Simulation summary

Cd3HgZn3Te7 (space group No. 160), vanadium-for-Zn substitution (site 1 of 3), 1 in 9
functional: DFT (r2SCAN)
cell spin magnetic moment: 3 μ_B
largest local magnetic moment (spin contribution): 2.667 μ_B

Nb3Al2C (space group No. 213), Cr-for-Nb substitution, 4.17% Cr
functional: DFT (PBEsol)
remark: doubtful: the moment doesn't fit the electron count, so bands are partly filled on this k-mesh
cell spin magnetic moment: 1.615 μ_B
largest local magnetic moment (spin contribution): 1.265 μ_B

beta-MgMoO4 (space group C2/m), Au substituting for Mg (site 2 of 2), 1 in 4
functional: mBJ
cell spin magnetic moment: 1 μ_B
largest local magnetic moment (spin contribution): 0.597 μ_B

InAl2NP2 (space group No. 44), Sn-for-In substitution, 1 in 5
functional: DFT (PBEsol)
remark: doubtful
cell spin magnetic moment: 0.407 μ_B
largest local magnetic moment (spin contribution): 0.044 μ_B

Sn3Si4Ge7 (space group No. 146), neutral Ge monovacancy (site 2 of 3), 28-atom cell
functional: DFT (r2SCAN)
remark: doubtful: a label or description may not fit the structure that was computed
cell spin magnetic moment: 0.500 μ_B
largest local magnetic moment (spin contribution): 0.208 μ_B

ZrI2, neutral I monovacancy (site 2 of 2) in a sheet, 36-atom cell
functional: sX-LDA
cell spin magnetic moment: 1 μ_B
largest local magnetic moment (spin contribution): 0.151 μ_B

Gd2Si2O7 (space group No. 14), neutral O monovacancy (site 3 of 4), 44-atom cell
functional: DFT (PBEsol)
cell spin magnetic moment: 56 μ_B
largest local magnetic moment (spin contribution): 6.861 μ_B

RbVP2S7 (space group No. 5), Sb-for-S substitution (site 2 of 4), 1 in 28
functional: DFT (PBEsol)
cell spin magnetic moment: 7 μ_B
largest local magnetic moment (spin contribution): 1.661 μ_B

MnPd7 (space group Fm-3m), neutral Mn vacancy, 32-atom cell
functional: DFT (PBEsol)
remark: not the ground state; doubtful
cell spin magnetic moment: 18.13 μ_B

Ca3VN3 (space group No. 63), Sn-for-vanadium substitution, 1 in 4
functional: DFT (PBEsol)
cell spin magnetic moment: 0.928 μ_B
largest local magnetic moment (spin contribution): 0.126 μ_B

InGa2As3 (space group No. 25), Fe-for-Ga substitution (site 1 of 3), 1 in 8
functional: r²SCAN+rVV10
remark: doubtful: the moment doesn't fit the electron count, so bands are partly filled on this k-mesh
cell spin magnetic moment: 4.889 μ_B
largest local magnetic moment (spin contribution): 3.593 μ_B

InGa2P3 (space group No. 31), neutral Ga-on-P antisite defect (next to 4 Ga), 24-atom cell
functional: DFT (PBEsol)
remark: doubtful: the moment doesn't fit the electron count, so bands are partly filled on this k-mesh
cell spin magnetic moment: 0.778 μ_B
largest local magnetic moment (spin contribution): 0.111 μ_B

La3CrAlS7 (space group No. 173), Se-for-S substitution (site 1 of 3), 1 in 14
functional: DFT-LDA
remark: doubtful: the moment doesn't fit the electron count, so bands are partly filled on this k-mesh
cell spin magnetic moment: 7.503 μ_B
largest local magnetic moment (spin contribution): 3.246 μ_B

Ba3In2P4 (space group No. 15), Si-for-P substitution (site 1 of 2), 1 in 16
functional: DFT (PBEsol)
cell spin magnetic moment: 0.928 μ_B
largest local magnetic moment (spin contribution): 0.270 μ_B

HfZrTaS6 (space group P3m1), Cr substituting for Ta, 1 in 4
functional: r²SCAN+rVV10
remark: doubtful
cell spin magnetic moment: 3.195 μ_B

PtTeCl2 (space group No. 11), Sb-for-Pt substitution, 1 in 8
functional: r²SCAN-L
cell spin magnetic moment: 1 μ_B
largest local magnetic moment (spin contribution): 0.150 μ_B

K3BiO4 (space group No. 2), neutral K monovacancy (site 1 of 3), 32-atom cell
functional: DFT (PBEsol)
cell spin magnetic moment: 1 μ_B
largest local magnetic moment (spin contribution): 0.193 μ_B

Ca6TiO8 (space group Fm-3m), N substituting for O (5-fold site), 12.5% N
functional: DFT (r2SCAN)
cell spin magnetic moment: 1 μ_B

Cu2Ti3O8 (space group No. 12), neutral Ti monovacancy (site 1 of 2), 26-atom cell
functional: WC
remark: not the ground state
cell spin magnetic moment: 0.013 μ_B
largest local magnetic moment (spin contribution): 0.002 μ_B

Na5CuO2Te (space group P4/mmm), neutral Cu interstitial, 36-atom cell
functional: r²SCAN+D4
cell spin magnetic moment: 1 μ_B
largest local magnetic moment (spin contribution): 0.315 μ_B

Cs2AgCuBr6 (space group I4/mmm), Ba substituting for Cs, 12.5% Ba
functional: r²SCAN0
cell spin magnetic moment: 0.998 μ_B
largest local magnetic moment (spin contribution): 0.146 μ_B

TiV2MoO10 (space group No. 75), neutral vanadium monovacancy, 28-atom cell
functional: PBEsol+SOC
cell spin magnetic moment: 0.999 μ_B
maximum magnitude of the site-projected orbital moment: 0.000 μ_B

MnIr3Al2 (space group No. 164), Hg-for-Al substitution, 1 in 12
functional: r²SCAN+rVV10
remark: doubtful
cell spin magnetic moment: 25.07 μ_B

WAlO4 (space group C2/m), Pt substituting for Al, 1 in 8
functional: DFT-LDA
remark: doubtful
cell spin magnetic moment: 0.320 μ_B
largest local magnetic moment (spin contribution): 0.085 μ_B